Computed values

| Crystal | Symmetry | System | Method | Remark | Result |
|---|---|---|---|---|---|
| Cd4Se3Te | P3m1, #156 | - | GGA-PBEsol | doubtful: the gap is so narrow that the bands may be crossed or inverted | calculated band gap 0.07 eV |
| InGaBi2 | R3m | - | GGA-PBE | - | density of states within about 0.2 eV of the Fermi level 0.103 states/eV per atom |
| ZnLa2P2Te | P-6m2, #187 | - | GGA-PBE | - | lattice constant a 4.595 Å; lattice constant c 11.04 Å; density 4.382 g/cm³; mean distance to the nearest neighbour 2.640 Å; shortest distance from P to its first shell of neighbours 2.214 Å; longest distance from P to its first shell of neighbours 2.214 Å |
| MnFe2Ni9 | P-3m1 | -0.75% biaxial strain in the (0001) plane | GGA-PBEsol | - | lattice constant a 4.905 Å; lattice constant c 6.083 Å; density 9.105 g/cm³; mean distance to the nearest neighbour 2.447 Å; shortest distance from Fe to its first shell of neighbours 2.453 Å; longest distance from Fe to its first shell of neighbours 2.468 Å |